Within r²SCAN, oxide argyrodite BrLi6O5P is found to have a ΔE_f of -2.4 eV/atom.

ordered Sc0.25Ga0.25Al0.5N in P1, triclinic was studied in r2SCAN+rVV10 (remark: doubtful: it includes the strain energy of another functional's geometry), where its ΔE_f equals -1.4 eV/atom.

Within GGA-PBEsol, CdMgS6Zn4 in P3m1, trigonal is found to have a ΔE_f of -0.9 eV/atom.

Fe3HfP2Ti in R3m, rhombohedral was studied in HSE, where its ΔE_f equals -0.3 eV/atom.

Within GGA-PBEsol, Cd2La5Sn in I4/mcm, tetragonal is found to have a ΔE_f of -0.4 eV/atom.

Fe7Re4RhSi4 in P-43m, cubic was studied in MS-PBEl (remark: doubtful: it includes the strain energy of another functional's geometry), where its ΔE_f equals 0.0 eV/atom.

Within GGA-PBEsol, Hf2N2Se in P6_3/mmc, hexagonal is found to have a ΔE_f of -1.8 eV/atom.

Within r2SCAN+D3(BJ)-ATM, In3Al2Ga2Sb2As5 in Cm is found to have a ΔE_f of -0.3 eV/atom.

Within r2SCAN+D3(BJ), C7Cl5N in Pc, monoclinic is found to have a ΔE_f of 0.1 eV/atom.

Within HSE, AlBNP in P3m1, trigonal (remark: doubtful: it includes the strain energy of another functional's geometry) is found to have a ΔE_f of -0.3 eV/atom.

Within PET-OMAD-S (machine-learned potential), As8Pb3SiZn4 in C2, monoclinic is found to have a ΔE_f of 0.0 eV/atom.

CrMoN4Nb2 in P-6m2, hexagonal was studied in r²SCAN, where its ΔE_f equals -0.8 eV/atom.

Within GGA-PBEsol, K2CdGeSe3S in Cmc21 is found to have a ΔE_f of -0.8 eV/atom.

Within HSE, S3SeSnW in Pm, monoclinic (remark: doubtful: it includes the strain energy of another functional's geometry) is found to have a ΔE_f of -0.3 eV/atom.

Within GGA-PBEsol, BiO2Yb in R-3m, rhombohedral is found to have a ΔE_f of -2.1 eV/atom.

Within MS-B86bl, Ca3Cd2Ge4 in C2/m, monoclinic (remark: doubtful: it includes the strain energy of another functional's geometry) is found to have a ΔE_f of -0.4 eV/atom.

FeSnY3 in Pm-3m, cubic was studied in GGA-PBEsol, where its ΔE_f equals -0.2 eV/atom.

Lu2Mn2O3Se2 in I4/mmm, tetragonal was studied in r²SCAN (remark: not the ground state; doubtful), where its ΔE_f equals -2.4 eV/atom.

InC4S2F2 in P-1 was studied in r2SCAN+rVV10 (remark: doubtful: it includes the strain energy of another functional's geometry), where its ΔE_f equals -0.4 eV/atom.

Ti2Fe2Rh2SiAl in P-4m2 was studied in BEEF-vdW, where its ΔE_f equals -0.7 eV/atom.

Within RPA@r2SCAN, CaTiN2 in P3m1 is found to have a ΔE_f of -1.1 eV/atom.

Hg3PbTe4 in Pm-3m, cubic was studied in optB88-vdW (remark: doubtful: it includes the strain energy of another functional's geometry), where its ΔE_f equals -0.1 eV/atom.

Within r²SCAN, LaLiO6Ru2 in P4/mmm, tetragonal is found to have a ΔE_f of -1.9 eV/atom.

Ga3Mg2Si4Sr2Zn in Cm, monoclinic was studied in r²SCAN, where its ΔE_f equals -0.2 eV/atom.